At the r2SCAN+rVV10 level, w-Al₀.₃₃₃Ga₀.₆₆₇N with a 180° domain wall on (101̄0) (zigzag inversion domain boundary (IDB*), single random configuration of 216 sites) shows a mean bond length of Ga (inside a domain) of 1.943 Å, a mean bond length of Al (inside a domain) of 1.893 Å, a mean bond length of Ga (at the wall) of 1.936 Å and a mean bond length of Al (at the wall) of 1.888 Å.
At the r2SCAN+rVV10 level, w-GaN with a 180° domain wall on (101̄0) ((10-10) inversion domain boundary, IDB* structure, ε_xx = ε_yy = +2% with z ∥ c) shows a mean bond length of Ga (inside a domain) of 1.964 Å, a mean bond length of Ga (at the wall) of 1.960 Å and a mean bond length of Ga (at the moving wall's transition state) of 1.976 Å.
According to r2SCAN+rVV10, rutile TiO₂ with 2 Ti replaced by Ga and 1 oxygen vacancy in a supercell of 8 formula units (lowest-energy arrangement considered, +2% biaxial epitaxial strain, (001) film, SG P1) (remark: not checked against measurements) has a mean bond length of Ga of 1.931 Å, a shortest bond of Ga of 1.859 Å, an effective coordination number of Ga of 4.9, a largest displacement of Ga from its ideal site of 0.39 Å, a mean bond length of Ti of 1.945 Å and a shortest bond of Ti of 1.733 Å.